First-principles data

Compound; System; Method; Remark; Result
β-phase Si₃N₄ (101̄0) surface functionalized with NH₂ at 4.5 groups/nm² and NH at 4.5 groups/nm²; etch step (*N)3Si(NH2) + HF(g) + H2O(g) → (*N)3SiF + H2O(g) + NH3(g) (HF replacing NH2, with H2O as the proton's relay), 1.32 nm² cell; HSE06-D3(BJ)//r2SCAN+rVV10 with a CCSD(T) cluster correction; "not checked against measurements; a proton is already shared or passed in the adsorbed state"; total adsorption energy of the two co-adsorbed reactants (negative for exothermic adsorption) -1.52 eV
bare siloxane-reconstructed α-quartz SiO₂(0001); "etch step (*O)2SiF2 + HF(g) + H2O(g) → (*O)SiF3 + *OH + H2O(g) (HF breaking the Si-O back bond, with H2O as the proton's relay; once the site has reacted with 2 HF), 1.44 nm² cell"; RPBE//r2SCAN+rVV10; not checked against measurements; "total adsorption energy of the two co-adsorbed reactants (negative for exothermic adsorption) -0.26 eV; relative energy of the separated products (separated reactants = 0) -0.10 eV; net energy change from separated reactants to separated products at the best site located -0.39 eV; ΔE_rxn from isolated reactants to adsorbed products (before desorption) -0.34 eV"